Within r2SCAN on r2SCAN+rVV10 geometries, a free-standing (112) film of 6 cation layers cut from tetragonal (P42/nmc) HfO2 (indexed on a 3.6 × 3.6 × 5.2 Å cell, bare, held to its symmetry) (remark: not checked against measurements) is found to have a ΔE_bulk of the parent phase relative to the m-phase (P21/c) of 147.5 meV per cation.
an unsupported 6-cation-layer ZrO2 (110) slab cleaved from the tetragonal P42/nmc phase (indexed in a 3.6 × 3.6 × 5.2 Å basis, double-sided NH3 adsorption, 2 per side per 26 Å² cell) was studied in PBEsol on r2SCAN+rVV10 geometries (remark: not checked against measurements), where its ΔE_bulk of the parent phase relative to the m-phase (P21/c) equals 78.7 meV per cation.
a freestanding (111)-oriented Hf0.5Zr0.5O2 thin film 5 cation layers thick, cut from the ferroelectric orthorhombic Pca2_1 phase (polar axis: c, ordering: alternate Hf and Zr planes, adsorbate loading per face: 1 HCl per 45 Å²) was studied in PBEsol on r2SCAN+rVV10 geometries (remark: not checked against measurements), where its ΔE_bulk of the parent phase relative to the m-phase (P21/c) equals 55.2 meV per cation.